Simulation summary

[r2SCAN+D3(BJ)] 4H-GaSe, freestanding sheet, 3L: m_h* (harmonic average over directions) = 4.360 m₀
[DFT-r2SCAN] Zr2CS MAX phase in P63/mmc, Cl substituting for S, 1 in 8: lattice parameter along the a axis = 3.428 Å, cell parameter along the c axis = 12.24 Å, doped-site bond distance d_avg, averaged over the 6 nearest neighbours = 2.755 Å, per-atom volume change ΔV/V_0 = 0.345 %
[DFT-PBEsol] SrCaPBr in P4/mmm, (110) surface, 12.3 Å film: CBM depth below vacuum = 2.9 eV
[DFT-PBEsol] Pb2TeS in P4/mmm, #123, neutral S vacancy, 32 atoms per supercell: calculated occupied-unoccupied gap = 0.000 eV
[DFT (LDA)] C in R-3m, #166, freestanding sheet, 1-layer slab: cleavage energy E_cl = 0.1 J m⁻²
[DFT-PBE] Cs2K2Ag2SbBi in Pm (remark: doubtful): m_h* (harmonic average over directions) = 1.385 m₀
[DFT-PBE] GaIn3N4 in P-43m, #215: calculated occupied-unoccupied gap = 0.000 eV
[PET-OMat-S (machine-learned potential)] TaNbAsP (010) surface in Imm2, #44, 5.1-Å-thick slab (remark: doubtful: the cell's symmetry or starting geometry may have kept it from a lower structure): γ_surf = 2.4 J m⁻²
[DFT-PBEsol] ScCu2PS2 in I4/mmm, #139: lattice parameter along the a axis = 3.679 Å, cell parameter along the c axis = 15.84 Å, density = 4.137 g/cm3, mean nearest-neighbour distance = 2.396 Å, shortest interatomic distance = 2.299 Å
[WC] Al6As4SbP in C222, #21: calculated widest DOS gap near the Fermi level E_F = 1.102 eV, calculated occupied-unoccupied gap = 1.102 eV
[PET-OMAD-S (machine-learned potential)] β-Hg (100) surface, 13.3-Å-thick slab (remark: doubtful): γ_surf = 0.4 J m⁻²
[HSE06@PBE] monoclinic Ag2CO3: calculated bandgap = 1.8 eV; vs expt.: band gap 2.5 eV (monoclinic)